Computed values

## interstitial H in amorphous In-Ga-Zn oxide (In:Ga:Zn = 2:1:3), 162-atom sample no. 2, Fermi level at the conduction band minimum, against ½H2
HSE06 results
remark: a learned potential made the glass; not checked against measurements; includes a lasting rearrangement of the glass
formation energy of the charge -1 defect at its most stable site as an OH group with two electrons trapped alongside: 0.06 eV

## H_i in a-In-Ga-Zn-O (In:Ga:Zn = 5:1:6), 162-atom supercell, sample 7, EF at the CBM, referenced to ½H2
DD-PBE0 results
remark: a learned potential made the glass; not checked against measurements; includes a lasting rearrangement of the glass
formation energy of the charge -1 defect at its most stable site as an OH group with two electrons trapped alongside: -0.48 eV

## interstitial H in amorphous In-Ga-Zn oxide (In:Ga:Zn = 2:1:2), mean over samples, Fermi level at the conduction band minimum, against ½H2
HISS results
remark: a learned potential made the glass; not checked against measurements
formation energy of the most favorable site in the +1 charge state: -1.07 eV
formation energy at the most stable site in charge state -1 (hydride only at charge -1): 0.46 eV

## interstitial H in amorphous InGaZnO4 of low density (4.75 g/cm³), 168-atom sample no. 5, Fermi level at the conduction band minimum, against ½H2
DD-PBE0 results
remark: a learned potential made the glass; not checked against measurements
formation energy of the most favorable site in the +1 charge state: -0.24 eV
formation energy at the most stable site in charge state -1 (hydride only at charge -1): -0.55 eV
formation energy of the charge -1 defect at its most stable site as an OH group with two electrons trapped alongside: -0.77 eV

## amorphous gallium zinc oxide (Ga:Zn = 1:2 in atomic ratio) with interstitial hydrogen, 156-atom supercell, sample 4, EF at the CBM, referenced to ½H2
HISS results
remark: a learned potential made the glass; not checked against measurements
formation energy of the most favorable site in the +1 charge state: -0.38 eV
formation energy at the most stable site in charge state -1 (hydride only at charge -1): -0.14 eV
formation energy of the charge -1 defect at its most stable site as an OH group with two electrons trapped alongside: 0.06 eV

## H_i in a-In-Ga-Zn-O (In:Ga:Zn = 1:2:1), 171-atom supercell, sample 3, EF at the CBM, referenced to ½H2
HSE06 (relaxed in HSE06) results
remark: a learned potential made the glass; not checked against measurements; includes a lasting rearrangement of the glass
formation energy of the charge -1 defect at its most stable site as an OH group with two electrons trapped alongside: 0.41 eV

## O vacancy in amorphous In–Ga–Zn–O with a cation ratio In:Ga:Zn of 3:1:2, 168-atom supercell, sample 3, EF at the CBM, referenced to ½O2
HSE06 results
remark: a learned potential made the glass; not checked against measurements
formation energy of the most favorable site in the +2 charge state: 1.80 eV
formation energy of the most favorable site in the 0 charge state: 2.44 eV

## amorphous indium gallium oxide (In:Ga = 1:1 in atomic ratio) with interstitial hydrogen, mean across samples, EF at CBM, reservoir ½H2
HISS results
remark: a learned potential made the glass; not checked against measurements
formation energy of the most favorable site in the +1 charge state: -0.89 eV
formation energy at the most stable site in charge state -1 (hydride only at charge -1): 0.50 eV

## H_i in a-In-Ga-Zn-O (In:Ga:Zn = 1:4:1), mean across samples, EF at CBM, reservoir ½H2
HSE06 results
remark: a learned potential made the glass; not checked against measurements
formation energy of the most favorable site in the +1 charge state: -0.69 eV
formation energy at the most stable site in charge state -1 (hydride only at charge -1): 0.29 eV

## interstitial H in amorphous In-Zn oxide (In:Zn = 1:2), 156-atom sample no. 7, Fermi level at the conduction band minimum, against ½H2
r2SCAN results
remark: a learned potential made the glass; not checked against measurements; the trap may ionise in a larger cell; includes a lasting rearrangement of the glass
formation energy of the charge -1 defect at its most stable site as an OH group with two electrons trapped alongside: 0.30 eV

## amorphous indium zinc oxide (In:Zn = 1:5 in atomic ratio) with interstitial hydrogen, 150-atom supercell, sample 4, EF at the CBM, referenced to ½H2
HISS results
remark: a learned potential made the glass; not checked against measurements; includes a lasting rearrangement of the glass
formation energy of the charge -1 defect at its most stable site as an OH group with two electrons trapped alongside: 0.23 eV

## H_i in a-In-Ga-Zn-O (In:Ga:Zn = 2:3:1), 174-atom supercell, sample 8, EF at the CBM, referenced to ½H2
HSE06 results
remark: a learned potential made the glass; not checked against measurements
formation energy of the most favorable site in the +1 charge state: -0.96 eV
formation energy at the most stable site in charge state -1 (hydride only at charge -1): 0.55 eV
formation energy of the charge -1 defect at its most stable site as an OH group with two electrons trapped alongside: -0.07 eV

## an O vacancy in amorphous In-Zn oxide (In:Zn = 2:1), 168-atom sample no. 2, Fermi level at the conduction band minimum, against ½O2
HSE06 results
remark: a learned potential made the glass; not checked against measurements; the neutral vacancy may ionise in a larger cell
formation energy of the most favorable site in the 0 charge state: 2.44 eV

## O vacancy in amorphous In–Ga–Zn–O with a cation ratio In:Ga:Zn of 10:1:1, 177-atom supercell, sample 1, EF at the CBM, referenced to ½O2
HSE06 (relaxed in HSE06) results
remark: a learned potential made the glass; not checked against measurements
formation energy of the most favorable site in the +2 charge state: 1.54 eV
formation energy of the most favorable site in the 0 charge state: 2.46 eV

## interstitial H in amorphous In-Zn oxide (In:Zn = 5:1), 174-atom sample no. 4, Fermi level at the conduction band minimum, against ½H2
HSE06 (relaxed in HSE06) results
remark: a learned potential made the glass; not checked against measurements; the trap may ionise in a larger cell; includes a lasting rearrangement of the glass
formation energy of the charge -1 defect at its most stable site as an OH group with two electrons trapped alongside: -0.29 eV

## oxygen vacancy in amorphous In–Zn–O (In:Zn = 1:1), 162-atom supercell, sample 3, EF at the CBM, referenced to ½O2
r2SCAN results
remark: a learned potential made the glass; not checked against measurements; the neutral vacancy may ionise in a larger cell
formation energy of the most favorable site in the 0 charge state: 2.77 eV

## interstitial H in amorphous In2O3, 180-atom sample no. 2, Fermi level at the conduction band minimum, against ½H2
HSE06 (relaxed in HSE06) results
remark: a learned potential made the glass; not checked against measurements; includes a lasting rearrangement of the glass
formation energy of the charge -1 defect at its most stable site as an OH group with two electrons trapped alongside: 0.57 eV

## oxygen vacancy in amorphous In–Zn–O (In:Zn = 1:3), 153-atom supercell, sample 2, EF at the CBM, referenced to ½O2
r2SCAN results
remark: a learned potential made the glass; not checked against measurements
formation energy of the most favorable site in the +2 charge state: 1.48 eV
formation energy of the most favorable site in the 0 charge state: 2.95 eV

## H_i in a-In-Ga-Zn-O (In:Ga:Zn = 3:2:1), 174-atom supercell, sample 4, EF at the CBM, referenced to ½H2
HSE06 (relaxed in HSE06) results
remark: a learned potential made the glass; not checked against measurements
formation energy of the most favorable site in the +1 charge state: -1.22 eV
formation energy at the most stable site in charge state -1 (hydride only at charge -1): 0.74 eV
formation energy of the charge -1 defect at its most stable site as an OH group with two electrons trapped alongside: 0.14 eV

## O vacancy in amorphous In–Ga–Zn–O with a cation ratio In:Ga:Zn of 4:1:1, 174-atom supercell, sample 3, EF at the CBM, referenced to ½O2
HISS results
remark: a learned potential made the glass; not checked against measurements
formation energy of the most favorable site in the +2 charge state: 3.15 eV
formation energy of the most favorable site in the 0 charge state: 3.20 eV

## H_i in a-In-Ga-Zn-O (In:Ga:Zn = 1:1:2), 162-atom supercell, sample 7, EF at the CBM, referenced to ½H2
r2SCAN results
remark: a learned potential made the glass; not checked against measurements; corrected for the glass's own relaxation
formation energy of the most favorable site in the +1 charge state: -1.16 eV

## H_i in a-In-Ga-Zn-O (In:Ga:Zn = 3:1:1), 168-atom supercell, sample 8, EF at the CBM, referenced to ½H2
HISS results
remark: a learned potential made the glass; not checked against measurements; the trap may ionise in a larger cell
formation energy of the charge -1 defect at its most stable site as an OH group with two electrons trapped alongside: 0.08 eV

## interstitial H in amorphous In-Ga oxide (In:Ga = 1:5), 180-atom sample no. 6, Fermi level at the conduction band minimum, against ½H2
HISS results
remark: a learned potential made the glass; not checked against measurements
formation energy of the most favorable site in the +1 charge state: -0.39 eV
formation energy at the most stable site in charge state -1 (hydride only at charge -1): 0.08 eV

## oxygen vacancy in amorphous In–Ga–O (In:Ga = 2:1), 180-atom supercell, sample 6, EF at the CBM, referenced to ½O2
HSE06 (relaxed in HSE06) results
remark: a learned potential made the glass; not checked against measurements
formation energy of the most favorable site in the 0 charge state: 2.32 eV